Relaxed structures from a DFT study of these cases:
- an As vacancy with added Cl near the interface of Al2O3 on As-terminated In0.5Ga0.5As(001)
- an As vacancy near the interface of Al2O3 on As-terminated In0.5Ga0.5As(001)

They can include metastable forms and reference structures, such as a clean host or a free molecule. Learned potentials proposed many of the starting structures, and made any amorphous part.

A periodic cell (Al58As56Ga24H4In24O81), relaxed in r2SCAN:
247
Lattice="11.849 0 0 0 11.7451 0 -0.5169 -0.4714 31.2563" pbc="T T T"
As 0.885 0.726 0.232
As 7.963 2.09 0.209
As 4.163 4.752 0.241
As 8.108 7.779 0.253
As 10.647 4.894 0.428
H 5.269 5.778 0.428
As 0.678 6.546 0.51
As 9.595 9.739 0.624
As 3.44 9.369 0.661
In 11.796 2.787 1.542
In 5.783 8.757 1.543
Ga 2.631 11.498 1.605
Ga 8.521 0.043 1.728
In 5.739 2.963 1.666
Ga 2.622 5.761 1.91
Ga 9 5.991 1.873
In 11.692 8.661 1.871
As 4.096 1.348 3
As 10.074 1.432 3.1
As 7.383 4.454 3.107
As 4.182 7.236 3.188
As 7.239 10.22 3.194
As 1.407 4.149 3.285
As 1.385 10.174 3.315
As 10.128 7.353 3.515
In 5.642 -0.037 4.623
Ga 8.683 2.877 4.563
In 11.579 -0.067 4.655
Ga 2.837 2.769 4.66
In 5.708 5.756 4.682
Ga 2.802 8.681 4.672
In 11.708 5.688 4.75
Ga 8.633 8.813 4.754
As 1.404 1.357 6.124
As 7.306 1.413 6.062
As 10.008 4.284 6.144
As 7.267 7.283 6.149
As 4.115 10.203 6.137
As 4.147 4.252 6.15
As 1.441 7.226 6.152
As 10.02 10.248 6.184
Ga 2.745 -0.103 7.6
Ga 8.66 -0.018 7.581
In 5.743 2.821 7.618
In 11.655 2.845 7.593
Ga 2.775 5.745 7.584
Ga 8.654 5.809 7.574
In 11.645 8.714 7.567
In 5.699 8.752 7.638
As 10.03 7.265 9.045
As 4.123 1.361 9.078
As 10.024 1.412 9.067
As 1.386 4.336 9.072
As 7.294 4.352 9.064
As 4.101 7.221 9.055
As 1.365 10.196 9.057
As 7.334 10.242 9.059
In 11.639 -0.048 10.52
Ga 2.748 2.847 10.507
Ga 8.67 2.905 10.506
In 11.604 5.796 10.529
Ga 2.704 8.675 10.473
Ga 8.694 8.767 10.511
In 5.772 -0.049 10.555
In 5.669 5.771 10.56
As 7.311 7.277 11.949
As 4.147 10.118 11.855
As 1.355 1.451 11.985
As 7.338 1.483 12.028
As 4.082 4.279 12.037
As 10.03 4.309 12.014
As 1.296 7.301 12.004
As 10.059 10.242 12.013
Ga 2.807 -0.12 13.212
Ga 2.599 5.737 13.395
Ga 8.631 5.793 13.404
In 5.675 8.689 13.415
Ga 8.802 0.077 13.454
In 5.733 2.884 13.579
In 11.588 2.866 13.563
In -0.201 8.843 13.553
As 7.225 10.43 14.74
As 4.029 1.282 14.781
As 4.051 7.114 14.782
As 1.547 10.341 14.831
As 9.941 7.291 14.915
As 1.266 4.406 15.041
As 7.322 4.452 15.036
As 10.18 1.335 15.167
Ga 8.136 8.579 15.91
Ga 2.968 8.815 16.15
Ga 2.405 2.48 16.257
In 5.521 -0.142 16.399
Ga 8.727 2.946 16.419
In 5.365 5.596 16.472
In 0.554 0.322 16.624
In 11.514 5.943 16.557
As 6.427 7.883 17.513
As 1.062 8.009 17.49
As 4.345 3.383 17.558
H 8.364 0.362 17.683
As 7.275 1.416 17.711
As 4.632 9.571 17.846
As 10.024 4.524 18.218
As -0.238 9.988 18.311
H 1.626 7.56 18.821
Al 3.02 3.944 19.379
O 9.573 11.442 19.577
O 1.434 4.653 19.741
O 0.009 1.898 19.772
Al -0.119 3.729 19.825
O 6.916 5.878 19.803
As 1.626 10.486 19.803
Al 6.94 7.803 19.936
Al 8.679 5.68 19.976
O 6.923 9.585 20.126
Al 7.412 1.744 20.159
O 4.57 0.326 20.313
Al 10.331 1.058 20.266
Al 1.494 1.042 20.413
O 9.092 2.342 20.389
O 2.76 2.403 20.386
O 3.872 5.164 20.427
O 8.775 7.47 20.405
Al 8.33 10.628 20.424
O 6.043 2.762 20.709
Al 5.655 10.801 20.659
Al 4.445 1.925 20.789
Al 5.501 5.715 20.85
O 7.164 0.142 20.906
Al 2.175 5.851 21.03
O 5.47 7.486 21.095
O 2.629 7.526 21.404
O 11.26 3.704 21.552
O 8.838 4.845 21.551
O 0.46 6.217 21.706
Al 9.768 8.217 21.767
O 9.082 9.881 21.841
O 11.451 8.749 21.89
Al 9.428 3.176 22
Al 4.129 8.301 22.02
O 4.755 10.02 22.028
O 1.07 0.647 22.127
O 10.373 0.793 22.059
Al 0.738 10.487 22.218
O 6.292 5.068 22.351
Al 1.026 7.807 22.403
O 4.358 2.653 22.494
Al 6.188 3.266 22.477
O 2.298 4.904 22.53
O 7.821 2.475 22.611
Al 0.411 4.718 22.72
Al 7.99 5.699 22.877
Al 9.773 11.069 22.947
Al 2.832 3.372 23.024
O 9.088 7.108 23.016
O 1.908 9.418 23.023
Al -0.138 1.718 23.066
O 1.146 2.984 23.412
O 10.239 2.831 23.629
Al 4.804 10.969 23.596
O 5.924 0.755 23.729
O 4.093 7.709 23.731
O 11.33 10.708 23.661
O 8.507 -0.091 23.996
Al 7.547 1.398 23.994
O 1.205 7.357 24.137
O 3.578 0.529 24.169
O 6.106 3.205 24.312
O 8.409 4.693 24.315
O -0.355 5.13 24.333
O 6.136 9.984 24.359
Al 4.701 1.92 24.511
O 7.009 6.684 24.486
Al 2.541 8.608 24.563
O 8.963 9.171 24.719
O 0.256 1.231 24.753
O 3.263 3.244 24.76
Al 10.054 4.149 24.831
Al 8.727 7.486 24.751
O 3.771 9.967 24.848
Al 5.287 7.11 24.866
Al 7.752 10.318 24.942
Al 6.703 4.765 25.073
Al -0.107 -0.374 25.239
Al 1.515 2.359 25.3
O 5.008 5.426 25.348
Al 0.747 6.151 25.34
Al 3.014 -0.319 25.693
O 7.929 1.641 25.77
Al 3.56 4.593 25.929
O 1.35 10.657 25.88
O 2.377 5.825 25.985
O 9.588 6.761 26.042
Al 5.328 9.839 25.99
O 4.983 1.948 26.309
O 5.308 8.085 26.348
O 2.277 8.397 26.341
O 10.433 0.09 26.4
O 2.472 1.251 26.364
O 9.906 3.397 26.425
O 0.925 3.551 26.374
Al 9.541 1.638 26.587
O 7.087 10.263 26.585
Al 6.607 2.374 26.712
O 6.863 4.136 26.714
O 4.406 11.068 26.907
O 0.282 6.726 26.968
O 11.142 9.233 27.231
Al 10.538 7.54 27.281
Al 1.14 9.508 27.325
O 3.498 3.806 27.536
Al 2.131 6.951 27.497
Al 3.522 1.987 27.596
Al 10.672 10.834 27.906
Al 1.099 3.596 28.087
Al 5.198 7.602 28.077
Al 7.727 9.99 28.211
Al 9.705 3.694 28.258
Al 6.773 4.844 28.329
O 3.833 6.49 28.254
O 8.46 8.43 28.309
O 9.4 1.909 28.358
O 6.934 2.015 28.378
O 6.596 6.579 28.447
O 0.503 11.087 28.363
O 9.083 11.108 28.62
O 1.88 2.088 28.714
O 11.338 4.085 28.744
O 1.773 8.424 28.676
Al 4.779 11.177 28.669
O 8.48 4.894 28.755
O 1.681 5.257 28.761
O 4.708 9.131 28.835
O 4.5 1.297 28.938
O 10.342 6.758 28.892
Al 3.621 4.872 29.024
O 6.591 11.133 29.016
Al 8.452 6.841 29.096
Al 8.022 0.783 29.158
O 5.457 4.081 29.219
O 2.998 11.022 29.227
Al 1.559 0.41 29.373
Al -0.088 5.729 29.361
Al 3.05 9.26 29.602
Al 5.728 2.339 29.667
H 9.49 9.482 30.448
